Simulation summary

r2SCAN+SOC run on NbAu2 in P6/mmm, Al substituting for Nb, 1 in 9 finished: electronic DOS in a window of about ±0.4 eV centered on the Fermi energy = 0.419 states/eV per atom
HISS run on Bi2Sb2Se3Te3, neutral Sb-on-Te antisite (3-fold site) in a sheet, 20-atom cell (remark: doubtful) finished: electron affinity = 5.2 eV
AM05 run on NbPd6Zn in P4/mmm finished: electronic DOS in a window of about ±0.4 eV centered on the Fermi energy = 0.534 states/eV per atom
DFT-PBEsol run on MoPt₂SiGe₂ in Pmc2₁, (0 1 0) slab, film 9.3 angstroms in thickness finished: electronic DOS in a window of about ±0.2 eV centered on the Fermi energy = 0.528 states/eV per atom
DFT-PBEsol run on ordered Cd₀.₂Hg₀.₈S in Cm finished: shear modulus (VRH average) = 16.12 GPa, Hill Young's modulus EH = 44.41 GPa, Hill-averaged Poisson ratio = 0.378, longitudinal wave velocity of the polycrystalline aggregate = 3.404 km s⁻¹, transverse elastic wave velocity in the polycrystal = 1.509 km s⁻¹, Debye characteristic temperature from elastic data = 172.9 K
PET-MAD-S 1.6 (machine-learned potential) run on RhSn₂ in I4/mcm, Sc-on-Sn substitution, 1 of 16 replaced finished: ΔE_sub = -1.8 eV
r2SCAN+SOC run on ordered ZrW₀.₅Mo₀.₅S₄ in Pmm2, neutral vacancy on the S sublattice (next to 2 Mo and 1 Zr), 24-site supercell finished: electronic DOS in a window of about ±0.4 eV centered on the Fermi energy = 0.444 states/eV per atom
DFT-HSE06 run on ScZrRuCo in F-43m, Ni-on-Co substitution, 1 of 8 replaced finished: electronic DOS in a window of about ±0.4 eV centered on the Fermi energy = 0.350 states/eV per atom, spin polarization near EF = 9.45 %, total spin moment per cell = 4.588 μ_B, maximum local spin moment = 1.627 μ_B